Crystal & Space group & Theory & Remark & Result \\
\hline
SnSi$_{7}$ & R3 & DFT-PBEsol & metallic, and in good metals electrons carry most of the heat; the lattice part leaves out scattering by electrons, so may be too high & lowest q = 0 optical phonon frequency ν$_{opt}$ (minus sign if imaginary) 83.51 1/cm; average κ$_{L}$ at 300 K 6.507 W/(m K); basal-plane (⊥ c) lattice thermal conductivity at T = 300 K 5.359 W/(m K); κ$_{ph}$ ∥ c at 300 K 8.801 W/(m K); average κ$_{L}$ at 300 K (isotopically pure) 6.624 W/(m K) \\
SrMgS2O8 & R-3 & MACE-MPA-0 (machine-learned potential) & - & lowest q = 0 optical phonon frequency ν$_{opt}$ (minus sign if imaginary) 53.58 1/cm \\